La3Ni4Sm (space group #156)
functional: DFT (r2SCAN)
remark: 4f moments left out
net spin moment: 0.0 μ_B/atom

C2NbTi (space group #141)
functional: DFT (r2SCAN)
net spin moment: 0.0 μ_B/atom

N2TiV2Zn (space group #194)
functional: DFT (r2SCAN)
net spin moment: 0.0 μ_B/atom

Co3Ge4Rh8 (space group #123)
functional: DFT (r2SCAN)
net spin moment: 0.5 μ_B/atom

GeO6Si2 (space group #60)
functional: r2SCAN+rVV10
net spin moment: 0.0 μ_B/atom

Ge2S8Sr9 (space group #3)
functional: DFT (r2SCAN)
net spin moment: 0.0 μ_B/atom

CrCo4GeB2 (space group I4/mcm)
functional: DFT (r2SCAN)
net spin moment: 0.0 μ_B/atom

AgCu2Ga3O6 (space group #12)
functional: hybrid DFT (HSE06)
net spin moment: 0.0 μ_B/atom

SSn (space group #29)
functional: r2SCAN+rVV10
net spin moment: 0.0 μ_B/atom

Mo3Au2Si6 (space group Immm)
functional: DFT (r2SCAN)
net spin moment: 0.0 μ_B/atom

As8Sn2Sr4Th3 (space group #166)
functional: r2SCAN+rVV10
net spin moment: 0.0 μ_B/atom

MgAl2Te4 (space group Pna21)
functional: r2SCAN+rVV10
net spin moment: 0.0 μ_B/atom

B2Fe2Ga (space group #141)
functional: DFT (r2SCAN)
net spin moment: 0.6 μ_B/atom

AlBi7Pd16 (space group #107)
functional: DFT (r2SCAN)
net spin moment: 0.0 μ_B/atom

GaTe5Y5 (space group #12)
functional: r2SCAN+rVV10
net spin moment: 0.0 μ_B/atom

Fe2Si2Sm (space group #139)
functional: DFT-PBEsol
remark: 4f moments left out
net spin moment: 0.0 μ_B/atom

CrO5Pa (space group #14)
functional: DFT (r2SCAN)
net spin moment: 0.0 μ_B/atom

C9La (space group #38)
functional: r2SCAN+rVV10
net spin moment: 0.0 μ_B/atom

BaTa10S4 (space group P4/mmm)
functional: DFT (r2SCAN)
net spin moment: 0.0 μ_B/atom

N4NaNb3 (space group #164)
functional: DFT (r2SCAN)
net spin moment: 0.0 μ_B/atom

Mg7O40RhSn15Tl (space group #6)
functional: DFT (r2SCAN)
net spin moment: 0.0 μ_B/atom

AgNaO4Sc2 (space group #194)
functional: r2SCAN+rVV10
net spin moment: 0.0 μ_B/atom

Al4BaS7 (space group #31)
functional: DFT (r2SCAN)
net spin moment: 0.0 μ_B/atom

AsO5Sb (space group #5)
functional: r2SCAN+rVV10
net spin moment: 0.0 μ_B/atom